Simulation summary

Q: What does vdW-DF-cx give for Sc3Ga [Pm-3m]?
A: The average volume per atom is 20 Å^3/atom.